r2SCAN+rVV10 run on orthorhombic SiAs2, anion: As finished: ΔE_rxn for hydrolytic decomposition yielding AsH3 = -1.41 eV per H₂O
r2SCAN+rVV10 run on chalcopyrite BeSnAs2, anion: As finished: ΔE_rxn for hydrolytic decomposition yielding AsH3 = -2.20 eV per H₂O